Within r²SCAN+rVV10, Cr(CO)6 adsorbed on bare monoclinic ZrO2(-111) (coverage 0.75 per nm², intact) is found to have a net Bader charge on the adsorbate of -0.21 e and a vacuum level shift on adsorption of 0.55 eV.
Mo(PhEt)2 adsorbed on Mo(321) precovered with 5.4 CO per nm² (1.67 nm² cell, PhEt: ethylbenzene) was studied in rev-vdW-DF2 (remark: an adsorbate's ring lies on the surface, and has nearly left its metal), where its net Bader charge on the adsorbate equals -1.13 e, its work function change on adsorption equals -0.80 eV and its highest harmonic wavenumber of the adsorbate equals 3121 cm-1.